First-principles data

intermetallic IrRu6 (space group R-3m) by PET-OMAD-S (machine-learned potential) -> volume per atom 13.5 Å3/atom
C8H4I2O2 (space group C2/c) by r²SCAN+D3(BJ)-ATM -> average electron effective mass 1.31 m_e
intermetallic TiMoNi4Ag2 (space group P-4m2) by SevenNet-0 (machine-learned potential) -> bulk elastic modulus 165 GPa
intermetallic CoNi3Au2Sn8 (space group Pm), in the unit cell of CoPd3Au2Sn8 by r2SCAN -> mean nearest-neighbour distance 2.689 Å, avg. NN distance at the Ni site (8 neighbors) 2.727 Å
BaCu4Sb2 (space group R-3m) by PET-MAD-S 1.6 (machine-learned potential) -> heat of formation -0.32 eV/atom
intermetallic TiCu3 (space group Pm-3m), in the unit cell of TiPd3 by HSE06 -> theoretical energy gap 0.00 eV
MgCd2HgS4 (magnesium cadmium mercury sulfide) (space group P3m1) by r2SCAN -> bulk elastic modulus 60 GPa
Ge3 H3 O6 Sc1 (space group R3m) by PBEsol -> hole eff. mass (directional harmonic avg.) 3.561 m_e